First-principles data

[r2SCAN] C54 titanium digermanide [Fddd], ε_[001] = -0.5%, uniaxial: density of states within about 0.2 eV of the Fermi level = 0.329 states/eV per atom, energy relative to the unstrained cell = 0.303 meV/atom, uniaxial stress, positive in tension = -1.489 GPa
[HSE06] MgO [Fm-3m]: computed band gap = 6.5 eV [expt.: band gap 7.5 eV (rocksalt, approximate value)]
[r2SCAN+D3(BJ)-ATM] Fr2LuAgBr6 [Fm-3m], +1.5% uniaxial strain along [110]: static dielectric constant = 9
[AM05] La4Ag3Zn [P4/mmm], at 8 GPa: density of states within about 0.2 eV of the Fermi level = 0.992 states/eV per atom
[HSE06] BaPtN [P42/mmc]: computed band gap = 0.0 eV
[HSE06] Mg5ZnSe6 [Cm]: formation energy = -1.3 eV/atom
[r2SCAN] KNaPH [P3m1]: volume = 23 Å³/atom
[r2SCANh] YScN2 [Pmmn], biaxially strained by +1.5% in the (001) plane, cell otherwise fixed: computed smallest direct gap = 1.088 eV
[PBEsol] Zn3CdO2S2 [C2], +3% biaxial strain in the (001) plane (remark: doubtful): static dielectric constant = 12
[r2SCAN] ZnInAlSeTe3 [P1] (remark: doubtful): electron effective mass = 0.42 m_e
[HSE12+SOC] Ir2PdGe3 [P4/mmm]: density of states within about 0.2 eV of the Fermi level = 0.377 states/eV per atom
[MACE-MPA-0 (machine-learned potential)] ordered Si0.25Ge0.75 [R3m], biaxial ε_∥ = -1.5%, (0001) plane (remark: without LO-TO splitting): highest zone-center phonon = 345 cm-1
[PET-OMat-S (machine-learned potential)] ordered W0.125Mo0.875 [I4/mmm]: volume = 16 Å³/atom
[HSE06] PdPtIn2 [Immm]: volume = 18 Å³/atom
[AM05+SOC] 1T-vanadium(IV) selenide, ε_[0001] = +2%, uniaxial: magnetic moment = 0.2 μB/atom
[OFR2] ScPdIn [Cmcm] (remark: doubtful: it includes the strain energy of another functional's geometry): formation energy = -0.7 eV/atom
[mBEEF] K2InCl5 [C2], on the lattice of K2InBr5: computed band gap = 4.1 eV
[PBEsol] NbNi4Ga [C2/m]: lowest optical phonon at the zone centre (negative if imaginary) = 117.9 cm⁻¹
[DD-r2SCANH] SnS2 [I-42d]: computed band gap = 3.5 eV [expt.: SnS2 (hexagonal, P-3m1): band gap 2.3 eV]
[HSEsol] ScZrN [P-6m2]: bulk modulus = 135 GPa
[PBEsol] SnPb3S8 [P422] (remark: doubtful: the cell and its end members may not have kept one structure): energy of mixing from PbS2 and SnS2 in the I4/mcm structure = 0.719 meV/atom
[r2SCAN+SOC] BaMg2Pb3S6 [C2/m]: volume = 25 Å³/atom
[PBEsol] In2AsBi [I-42d] (remark: without LO-TO splitting): highest zone-center phonon = 206 cm-1
[LDA] zirconium(IV) sulfide [P63mc], biaxial ε_∥ = -3%, (0001) plane: computed smallest direct gap = 1.493 eV
[PBEsol] LaReSi2 [Cmcm]: formation energy = -0.6 eV/atom
[r2SCAN] Ag2In2TeSe3 [C2]: lowest optical phonon at the zone centre (negative if imaginary) = 25.00 cm⁻¹
[PET-OMAD-S (machine-learned potential)] Be2Si [Fm-3m]: formation energy = 0.2 eV/atom
[PBEsol] BaRaPb2F8 [P4/mmm]: volume = 19 Å³/atom
[LDA] SnSb2S2Te2 [R3m], ε_[1-100] = +2.4%, uniaxial: volume = 27 Å³/atom
[PBEsol] K2HgTe [Fm-3m]: bulk modulus = 17 GPa
[HLE17] CuC2N3 [Cmcm]: computed smallest direct gap = 3.778 eV
[r2SCAN50] Rb4Au4SeS3 [Imm2]: computed band gap = 5.3 eV